First-principles data

Task: estimate the GGA-PBEsol result for a neutral Cu vacancy (V_Cu) in CuPt (I4₁/amd) (32-site supercell).
Answer: density of states within about 0.4 eV of the Fermi level 0.913 states/eV per atom

Q: What does r²SCAN give for Cd substituting for Sr in Ruddlesden-Popper Sr2TiO4 (I4/mmm) (1 in 10)?
A: The substitution energy is 4.7 eV.

Q: What does HSE give for Sb substituting for P (Sb_P) (site 3 of 3) in In₇NP₆ (Cm) (1 of 12 replaced)?
A: The calculated gap between filled and empty levels is 0.187 eV.

Q: What does TM give for GaSn₃Sr₂Zn₄ (P4̄m2)?
A: The density of states within about 0.4 eV of the Fermi level is 0.269 states/eV per atom.

Task: estimate the optB88-vdW result for a (001)-oriented surface of Au₄Ga₂Y₃ (C2/m) (7.7 Å slab).
Answer: density of states within about 0.2 eV of the Fermi level 0.754 states/eV per atom

Q: What does vdW-DF give for Ga₂InP₂Sb (Cm)?
A: The calculated band gap is 0.5 eV.

Task: estimate the HSE result for Sb substituting for Ti in Ti2AlN (P63/mmc) (1 in 16) (remark: doubtful: it includes the strain energy of another functional's geometry).
Answer: substitution energy 4.8 eV

Task: estimate the MS1 result for a neutral Hf vacancy (V_Hf) (next to 4 C and 2 N) in C₃Hf₂NTa₂ (Pmmm) (32-site supercell).
Answer: density of states within about 0.4 eV of the Fermi level 0.189 states/eV per atom

Task: estimate the GGA-PBEsol result for a (101̄0)-oriented surface of Ni₃Sr₂ (P3̄m1) (3.5 Å slab).
Answer: surface energy 1.2 J/m2

Task: estimate the GGA-PBEsol result for a neutral Al vacancy (V_Al) in AlF₆Ir (R3̄) (relative to the pure elements, supercell of 32 atoms).
Answer: formation energy 9.3 eV

Task: estimate the optB88-vdW result for Bi substituting for Se (site 3 of 3) in Hf2SnSSe5 (Cm) (1 in 30) (remark: doubtful: it includes the strain energy of another functional's geometry).
Answer: substitution energy 1.1 eV

Q: What does GGA-PBEsol give for a neutral Cu vacancy (V_Cu) (site 1 of 2) in Cl₃CuRb (C2/c) (relative to the pure elements, supercell of 40 atoms)?
A: The formation energy is 1.7 eV.

Task: estimate the rVV10 result for MnTe₆Ti₂ (C2/m).
Answer: volume 28 Å³/atom

Task: estimate the r²SCAN+rVV10 result for Al₅NbTi₄ (Cm).
Answer: density of states within about 0.4 eV of the Fermi level 0.711 states/eV per atom

Task: estimate the HSE result for vanadium substituting for Ca in Al₂CaO₄ (P2₁/m) (1 of 4 replaced).
Answer: calculated widest gap near the Fermi level 4.182 eV, calculated gap between filled and empty levels 4.182 eV, net spin moment of the cell 3 μB and largest spin moment on one atom 2.468 μB

Q: What does HSE give for the (001) surface of MgCuP (P4/nmm) (12.2 Å film)?
A: The calculated smallest direct gap is 0.925 eV.

Task: estimate the WC result for a neutral Tl self-interstitial (Tlᵢ) in Br₂CsTl (R3̄m) (28-site supercell).
Answer: net spin moment of the cell 1 μB and largest spin moment on one atom 0.331 μB

Task: estimate the PET-OMAD-S (machine-learned potential) result for Hf₂Ir (Fd3̄m).
Answer: formation energy -0.7 eV/atom

Task: estimate the HSE03 result for ordered InP₀.₂As₀.₈ (Imm2).
Answer: calculated smallest direct gap 0.429 eV

Q: What does r²SCAN give for Al substituting for In (Al_In) in CInSc₃ (R3̄m) (1 of 7 replaced)?
A: The lattice constant a is 6.416 Å, the lattice constant c is 7.859 Å, the mean distance from the doped site to its 12 nearest neighbours is 3.192 Å and the change in volume per atom is -0.376 %.

Q: What does MGGAC give for I substituting for S (I_S) (site 2 of 3) in a sheet of MoS₃SeV (8.33% I doping) (remark: doubtful)?
A: The work function is 6.2 eV.

Q: What does HSE give for a neutral Sb vacancy (V_Sb) (next to 3 Ga and 1 In) in Ga₃In₂PSb₄ (Cm) (30-site supercell) (remark: doubtful)?
A: The net spin moment of the cell is 1 μB.

Task: estimate the MS-B86bl result for AsMg₂PPt₅ (P4mm).
Answer: volume 16 Å³/atom

Q: What does HSE give for a (010) film of HfIn₂ (thickness of about 14 Å, with substitution of the outermost In by Al)?
A: The calculated band gap is 0.0 eV.